{"formula": "ZrO2 + 6.25 at.% In (cation basis), orthorhombic Pbca, antipolar, with 1.56% of O sites empty to balance the dopant charge", "case": "stress-free, one quasi-random Zr30In2O63 cell", "xc": "PBEsol", "remark": "not checked against measurements", "energy relative to the polar Pca21 phase [meV per formula unit]": -8.4}
{"formula": "Gd/Ta co-doped tetragonal HfO2 (P42/nmc) with 12.5% Gd and 12.5% Ta on the cation sites", "case": "stress-free, one quasi-random Hf24Gd4Ta4O64 cell", "xc": "PBEsol", "remark": "the same calculation in r2SCAN+rVV10 missed its lab check", "energy relative to the polar Pca21 phase [meV per formula unit]": 10.3}
{"formula": "P21/c Hf0.5Zr0.5O2 co-doped with 6.25% Ga on the cation sublattice and 3.12% F on the anion sublattice", "case": "stress-free, one quasi-random Hf15Zr15Ga2O62F2 cell", "xc": "r2SCAN+rVV10", "remark": "not checked against measurements", "energy relative to the polar Pca21 phase [meV per formula unit]": -31.8}
{"formula": "antipolar orthorhombic (Pbca) Hf0.5Zr0.5O2 with Y on 12.5% of the cation sites and compensating vacancies on 3.12% of the O sites", "case": "stress-free, one quasi-random Hf14Zr14Y4O62 cell", "xc": "PBEsol", "remark": "not checked against measurements", "energy relative to the polar Pca21 phase [meV per formula unit]": -0.6}
{"formula": "monoclinic (P21/c) Hf0.5Zr0.5O2 with Sr on 3.12% of the cation sites and compensating vacancies on 1.56% of the O sites", "case": "stress-free, one quasi-random Zr16Hf15SrO63 cell", "xc": "r²SCAN", "remark": "not checked against measurements", "energy relative to the polar Pca21 phase [meV per formula unit]": -41.7}
{"formula": "(Gd, F)-codoped ZrO2 in the antipolar Pbca structure (6.25% cation and 3.12% anion substitution, respectively)", "case": "stress-free, one quasi-random Zr30Gd2O62F2 cell", "xc": "PBEsol", "remark": "not checked against measurements", "energy relative to the polar Pca21 phase [meV per formula unit]": -8.1}
{"formula": "antipolar orthorhombic (Pbca) HfO2 co-doped with 3.12 cat.% Lu and 3.12 cat.% Nb", "case": "stress-free, one quasi-random Hf30LuNbO64 cell", "xc": "r2SCAN+rVV10", "remark": "not checked against measurements", "energy relative to the polar Pca21 phase [meV per formula unit]": -19.7}
{"formula": "antipolar orthorhombic Pbca ZrO2 with a cerium cation fraction of 9.38%", "case": "stress-free, one quasi-random Zr29Ce3O64 cell", "xc": "r²SCAN", "remark": "not checked against measurements", "energy relative to the polar Pca21 phase [meV per formula unit]": -4.1}
{"formula": "tetragonal ZrO2 (P42/nmc) whose cation sites are 3.12% La and 3.12% Al and whose O sites are 1.56% vacant for charge compensation", "case": "stress-free, one quasi-random Zr30LaAlO63 cell", "xc": "PBEsol", "remark": "the same calculation in r2SCAN+rVV10 missed its lab check", "energy relative to the polar Pca21 phase [meV per formula unit]": -12.8}
{"formula": "Y/Ta co-doped tetragonal Hf0.5Zr0.5O2 (P42/nmc) with 3.12% Y and 3.12% Ta on the cation sites", "case": "stress-free, one quasi-random Hf15Zr15YTaO64 cell", "xc": "r2SCAN+rVV10", "remark": "this method missed its lab check", "energy relative to the polar Pca21 phase [meV per formula unit]": 48.4}
{"formula": "tetragonal Hf0.5Zr0.5O2 (P42/nmc) whose cation sites are 6.25% Al and 3.12% Si and whose O sites are 1.56% vacant for charge compensation", "case": "stress-free, one quasi-random Zr15Hf14Al2SiO63 cell", "xc": "HSE06 on r2SCAN+rVV10 geometries", "remark": "the same calculation in r2SCAN+rVV10 missed its lab check; the polar phase is strongly distorted; the tetragonal cell is distorted, and is tetragonal only on average", "energy relative to the polar Pca21 phase [meV per formula unit]": -40.9}
{"formula": "monoclinic (P21/c) Hf0.5Zr0.5O2 with Ce on 12.5% of the cation sites", "case": "stress-free, one quasi-random Hf14Zr14Ce4O64 cell", "xc": "r2SCAN+rVV10", "remark": "not checked against measurements", "energy relative to the polar Pca21 phase [meV per formula unit]": -10.3}